Computed values

## Cu2CdSiS4 (Pmn21, #31), zirconium substitutional on cadmium (ZrCd), 1/4 substitution
DFT-PBEsol results
substitutional energy: 0.12 eV